Within r2SCAN-D4//ωB97X-D3(BJ), F⁺ fragment ion production via e⁻ + SnF$_2$Cl$_2$ → SnFCl$_2$ + F⁺ + 2e⁻ in the gas phase (remark: not checked against measurements) is found to have a thermodynamic threshold (T = 0 K) of 22.04 eV.
Within HSE06 hybrid DFT, substitutional Cu on the Ba site (CuBa) in tetragonal BaTiO$_3$ (remark: the perfect host is probably unstable at 0 K) is found to have a shortest Cu–O bond length, q = +1 of 1.83 angstrom, a Δr(Cu) from the lattice site, q = +1 of 1.52 angstrom, a shortest Cu–O bond length, q = 0 of 1.95 angstrom, a Δr(Cu) from the lattice site, q = 0 of 1.40 angstrom, a shortest Cu–O bond length, q = -1 of 2.17 angstrom and a Δr(Cu) from the lattice site, q = -1 of 1.02 angstrom.
Within HSE06-D3(BJ)//r2SCAN+rVV10, the ligand transfer F* + Al(CH3)3 → CH3* + AlF(CH3)2, which hands CH3 to a top Ga atom (originally bonded to 3 F and 2 O) on β-Ga$_2$O$_3$(010) slab with a fluorinated surface holding 11.6 F per nm² (1.37 nm² cell) (remark: r2SCAN+rVV10 missed its lab check on barriers; a ligand has nearly transferred in the adsorbed state; the saddle may be that of another motion; the surface is metastable, as it has a lower form) is found to have an E$_a$ from the adsorbed state of 0.24 eV.
amorphous Ti$_{42}$Si$_8$N$_{50}$ with one Ti atom replaced by Ta (mean over sites) was studied in r2SCAN meta-GGA (remark: not checked against measurements; a learned potential made the glass; sites were chosen for an easy hop of the host's atom), where its binding energy of the solute–V_Ti pair at neighbouring sites (positive = bound) equals 0.08 eV and its migration barrier into a neighboring Ti vacancy equals 1.42 eV.
Within r2SCAN meta-GGA, a symmetric Σ7 (321)[-111] tilt grain boundary in NiAl (CsCl structure) decorated with Si on Al sites (1.09 solute atoms per nm²) is found to have a nearest-neighbor Si-Ni distance (shortest) of 2.29 angstrom, a nearest-neighbor Si-Al distance (shortest) of 2.64 angstrom, a QTAIM (Bader) atomic charge of the Si solute of -0.06 e and a GB expansion along the plane normal, referenced to the clean GB of -0.01 angstrom.
Within rev-vdW-DF2, the reaction Mo(C6H6)2* → Mo(cyclo[CCHCHCHCHCH])(C6H6)* + H* on Si-terminated hexagonal MoSi2(10-11) (remark: this method puts whole depositions too far uphill) is found to have a ΔE of reaction with adsorbates at infinite separation of -1.66 eV.
Substitutional N on the O site (NO) in monoclinic Ga1 In1 O4 Zn1 [P2/m] (with its cations ordered, on the O site with 2 Ga + 2 Zn neighbours at a mean 2.03 Å, net spin 2 μB at charge +1 and 1 μB at charge 0, in a metastable form at charge +1) was studied in DD-r2SCAN (remark: one charge is never the lowest (negative U)), where its ΔQ (+1/0) equals 2.71 amu^½ Å and its ΔR$_{max}$ between charge states +1 and 0 equals 0.17 angstrom.
Within r2SCAN+rVV10//rev-vdW-DF2, Rh(acac)3 adsorbed on Rh(111) precovered with 3.8 CO per nm² (1.57 nm² cell, acac: acetylacetonate) (remark: the same calculation in rev-vdW-DF2 missed its lab check on clean surfaces; the slab's lower magnetic state isn't used) is found to have an adsorption energy E$_{ads}$ (negative = bound) of -3.87 eV and a change in E$_{ads}$ with respect to the pristine surface (positive = less strongly bound) of -0.59 eV.
Within LC-ωPBE, a twofold-coordinated N with a dangling bond (bonded to two Si) near Si$_3$N$_4$/Al$_{0.25}$Ga$_{0.75}$N interfaces on polar Al$_{0.25}$Ga$_{0.75}$N faces (3.3 Å into the amorphous Si3N4 from interface 2, the N face, (000-1), of Al0.25Ga0.75N against Si3N4, total charge 0, reaction: N• + H2 → N-H + H) (remark: one path at one site in one model; the released atom ends up bonded, not free; an end point may not be fully relaxed; more than one step, with one saddle converged; the path dips below its end; not checked against measurements) is found to have a reverse activation energy of 2.36 eV.
Within HSE06-D3(BJ)//r2SCAN+rVV10 with a ωB97M-V cluster correction, the etch step (*Si)GeCl3 + Cl(g) → *Si• + GeCl4(g) (Cl• breaking the last Ge-Si back bond, from the Ge side; once the site has reacted with 2 Cl2; Ge in place of the reacting Si atom) on mono-Cl-terminated Si(100)-(2×1) (one Cl bonded to each dimer atom) (1.18 nm² cell) (remark: r2SCAN+rVV10 missed its lab check on barriers; a lower path may exist; includes the strain of a crowded layer; semilocal DFT tends to lower or remove radicals' barriers; without the halogen atom's spin-orbit coupling) is found to have a transition-state energy relative to the separated reactants of 0.36 eV.
Mo(NMe2)4 adsorbed on Si0.5Ge0.5(100)-(2×1), with one H on each dimer atom (coverage 0.82 per nm², intact) was studied in HSE06-D3//r2SCAN+rVV10 (remark: not checked against measurements; the gap nearly closes, so it's sensitive to the cell and method; one random arrangement of the alloy), where its adsorption energy (negative if bound) equals -0.89 eV.
Within HSE06 hybrid DFT, substitutional Co on the Zr site (CoZr) in monoclinic ZrO$_2$ (remark: the carriers may be the host's own; a charge may not be stable; a further charge may be stable; this method missed its lab check) is found to have a highest stable defect charge state of 3 e.
Within RPBE//rev-vdW-DF2, an overlayer of NH on the Mo/N-terminated (001) surface of β-Mo$_2$N (1.08 nm² cell) (remark: not checked against measurements; the surface itself rearranges; at best metastable in rev-vdW-DF2) is found to have an average formation energy per adsorbate with respect to NH$_3$ and H$_2$ gases, 13.0 adsorbates/nm² of 0.78 eV.
Within HSE06 hybrid DFT, an adatom of O on free-standing monolayer ZrNCl (β) (remark: the same atoms are lower as another defect; one charge is never the lowest in HSE06 (negative U); such values missed their lab check) is found to have a transition level ε(0/−1) measured from the VBM of 2.83 eV, a transition level ε(0/−1) measured down from the CBM of 0.06 eV and a vacuum-referenced (0/-1) charge transition level of -4.60 eV.
fluorinated wurtzite ZnO(0001) (5.6 bridging F/nm²) after adsorption of 3.7 HF/nm² (1.08 nm² cell) was studied in rev-vdW-DF2//r2SCAN+rVV10 (remark: a rebuilt layer, which a real surface needn't reach; the polar slab has an unscreened field), where its vacuum level shift relative to the unmodified surface, referenced to the electrostatic potential deep in the slab equals -0.99 eV.
Within optB88-vdW//rev-vdW-DF2, CCHCHC surface species on a NbSi$_2$(10-12) slab with silicon termination (remark: the same calculation in rev-vdW-DF2 missed its lab check) is found to have a reaction energy of formation from gaseous CH$_4$ and gaseous H$_2$ of 4.21 eV.